Calculated properties

Y2FeCo3Si4 (P-4m2), Cu substituting for Co (site 2 of 3), 1 in 12 | r2SCAN | ΔE_sub 0.82 eV
CaTiGeO5 (C2/c), V substituting for Ti, 1 in 4 | r²SCAN+D3(BJ)-ATM (remark: doubtful: it includes the strain energy of another functional's geometry) | ΔE_sub 2.10 eV
UReB₃ (P6₃/mmc), Hf_U, substitution level 1/6 | PET-OMat-S (machine-learned potential) | ΔE_sub 0.04 eV
SrCu4Sn (F-43m), Ag substituting for Cu, 1 in 16 | r2SCAN | ΔE_sub -0.06 eV
Ag₅Al₇ (Pm), Au_Ag (site 1 of 4), substitution level 1/10 | SevenNet-l3i5 (machine-learned potential) | ΔE_sub -0.41 eV
Zr3AlS (Cmcm), Pb substituting for Zr (15-fold site), 1 in 18 | TM (remark: doubtful: it includes the strain energy of another functional's geometry) | ΔE_sub 2.18 eV
LiMn3S4F2 (P-3m1), Se substituting for S (3-fold site), 1 in 12 | r²SCAN+rVV10 (remark: doubtful: it includes the strain energy of another functional's geometry) | ΔE_sub 0.29 eV
L12 TaRh3 (Pm-3m), Pb substituting for Ta, 1 in 8 | PBEsol | ΔE_sub 2.56 eV